Calculated properties

Calculations on gaseous AlMe(NiPr2) (name: (diisopropylamido)(methyl)aluminium) with ωB97X-D3(BJ) yield a net atomic charge of aluminum in the Hirshfeld scheme of 0.35 e, a net Hirshfeld charge on the Me ligand of -0.18 e, a Hirshfeld charge on the diisopropylamido ligand of -0.17 e, an integrated spin density on the Al atom (Hirshfeld partitioning) of 0.77, an integrated Hirshfeld spin density on the methyl group of 0.12 and a Hirshfeld spin population on the diisopropylamido ligand of 0.11. Calculations on B2 ScPt (Pm-3m) (relaxed using the r2SCAN functional) with HSE06 hybrid DFT (remark: the lattice has imaginary phonons at 295 K in one or more functionals) yield a ρ₀λ product (constant mean free path approximation) of 7.52 ×10⁻¹⁶ Ω m². Calculations on the etch step CF4(g) → CF3 (on 1 Pd) + F (on 3 Pd) (CF4 breaking its C-F bond) on adsorbate-free Pd(111) (1.05 nm² surface cell) with rev-vdW-DF2//r²SCAN+rVV10 (remark: not checked against measurements; its electronic state is in doubt) yield an E_ads of the reactant prior to reaction (more negative = stronger binding) of -0.14 eV and a reaction energy from the separated reactants to the product of 0.36 eV. Calculations on a freestanding (111) thin film (t = 3.06 nm) of NiAl (Pm-3m) (37 atomic planes, top and bottom surfaces terminated by aluminum) with RPBE on rescaled r²SCAN geometries (remark: this method missed its lab check on elements' work functions) yield a Φ of 4.25 eV. Calculations on initially bare InP(110), after adsorbing 8.2 HF per nm² (1.47 nm² cell) with r²SCAN+rVV10 (remark: a rebuilt layer, which a real surface needn't reach) yield a mean Bader charge before the modification, lifted surface P bonded to 2 H of the added atoms of -0.82 e, a mean Bader charge on the modified surface, lifted P bonded to 2 added H of 0.77 e, an average length of the intact P–In back bonds before surface modification (lifted surface P bonded to 2 added H) of 2.509 Å and an average post-modification P–In bond distance over the unbroken backbonds of lifted surface P coordinated to 2 added H of 2.489 Å. Calculations on a free-standing 1.11 nm thick (0001) film of MoP (P-6m2) (7 atomic layers, both faces Mo-terminated, with 5.5 F atoms/nm² adsorbed in an ordered layer on the top face, 300 K, current along [1-100]) with RPBE on rescaled r²SCAN geometries (remark: not checked against measurements; functionals differ widely on its moments) yield a ballistic electrical conductance per unit transverse length of 8.91 G₀/nm, a ballistic conductance per unit cross-sectional area of 0.616 ×10¹⁵ S/m², a ballistic conductance per area normalized to the bulk value of 1.03, an electrical conductivity normalized to the bulk value for the same constant relaxation time of 0.468 and a ballistic conductance relative to the clean film along the same crystal direction of 0.944. Calculations on Hf0.5Zr0.5O2 (Pca2₁) ((001) film, -1% biaxial strain, Hf16Zr16O64 SQS cell, single domain, axis 1 = long axis, axis 3 ∥ P (fluorite reference)) with r²SCAN+rVV10 (remark: not checked against measurements) yield a piezoelectric tensor element e33 of -1.21 C/m², a piezoelectric tensor element e31 of -1.20 C/m², a piezoelectric tensor element e32 of -1.64 C/m², a piezoelectric tensor element e15 of -0.14 C/m² and a piezoelectric tensor element e24 of 0.75 C/m². With r2SCAN meta-GGA, we obtain for an O atom (bonded to 3 Ga; 2.60 Å from the defect) at an O vacancy (charge +2; the missing O was bonded to 3 Ga; nearest metals Ga at 2.0 Å, Ga at 2.1 Å, Ga at 2.7 Å, Ga at 3.0 Å and Ga at 3.0 Å) in amorphous Ga2O3 (remark: not checked against measurements; a learned potential made the glass; without the cell's charged background, about 0.2 eV higher per unit of positive charge; with the core hole its sign may differ) an initial-state O 1s core-level shift (CLS) from the mean O binding energy in the defect-free film of -0.14 eV and an O 1s binding energy shift in the initial-state approximation, relative to the same atom without the defect of 0.45 eV. With HSE06+rVV10 on r²SCAN+rVV10 geometries, we obtain for one V atom on free-standing pristine monolayer 1H-MoTe2 (remark: the same calculation in r2SCAN+rVV10 missed its lab check) an E_ads at the most favorable site, referenced to the isolated atom, positive for binding of 3.89 eV and an energy at the top of the pass-through barrier, relative to the atom far from the sheet of -0.64 eV. With r²SCAN+rVV10, we obtain for the reaction P-O + H2 → P-H + H-O of one molecule with one P-O bond in phosphosilicate glass (PSG) with P:Si = 1:8 (Si32P4O74 model) (one 1.58 Å bond screened for low product energy, nearest neighbours 4 O for the attacked P and 1 P plus 1 Si for the leaving O, whose bond angle is 147°) (remark: not checked against measurements; the glass is a bond-switching model) a reactant complex energy with respect to the isolated molecule and the empty glass of -0.04 eV. With harmonic transition-state theory on RPBE//rev-vdW-DF2, we obtain for SiIOC(CH3)(CHC(CH3)(O))* → SiOC(CH3)(CHC(CH3)(O))* + I* on Ni/Si-terminated NiSi(111) (remark: the surface itself rearranges) a log10 of the reverse rate coefficient in s⁻¹ per surface site at 300 °C, for unit coverages of the reacting species of 0.3. With RPBE//rev-vdW-DF2, we obtain for MoBr2 adsorbed on Mo(321) (remark: the same calculation in rev-vdW-DF2 missed its lab check; some starts fell apart, so it may be short-lived) an E_form (ref. Mo(s), HBr(g), H2(g)) of -3.43 eV. With r²SCAN-D4//PBE0-D3(BJ), we obtain for the gas-phase reaction ZnPh2 → ZnPh + Ph (remark: not checked against measurements) a bond strength as the dissociation enthalpy at T = 298 K of 322.4 kJ mol⁻¹. With HSE06 on r²SCAN geometries, we obtain for an O atom (bonded to 1 In, 1 Ga and 1 Zn; 3.59 Å from the defect) at interstitial H (charge -1; as a hydroxyl; nearest metals Ga at 2.5 Å, In at 2.6 Å, Zn at 2.8 Å, In at 3.0 Å and In at 3.1 Å) in a-InGaZnO4 (low density, 5.24 g/cc) (remark: such values missed their lab check; a learned potential made the glass; metals trap two of the electrons, and in HSE06 such forms are almost never as stable as charge +1) a NQCC C_Q for ¹⁷O of 5.31 MHz. With LDA + Landauer transport, we obtain for the hcp Ru(0001) / 7.2 F atoms per nm² / CsCl-type RuAl(110) junction (listed from the bottom up, matched at 15:8 surface cells, strained by up to 2%, close-packed rows parallel) (remark: the same calculation in r2SCAN missed its lab check on sharp joins of pure metals; an idealized interface; its magnetic state is unsure; a lower structure may exist) a specific resistance of 1.87 fΩ m², a mean electron reflectivity seen from the lower Ru of 76.2 %, a mean backscattering probability for electrons from the upper RuAl of 71.0 % and a Landauer conductance divided by cross-sectional area of 0.3947 ×10¹⁵ S/m². With r²SCAN on HSE06 geometries, we obtain for As on Zn's site in wurtzite ZnO (P63mc) (charge +2, spin 1/2, about C3v symmetry, nucleus: Zn with 4 O at 1.96 to 1.99 Å, 5.63 Å from the atom with the most spin, mean of 3 alike) (remark: this charge is never the stable one; the sign means little, as η is near 1) an eQV_zz/h (⁶⁷Zn) of -4.14 MHz.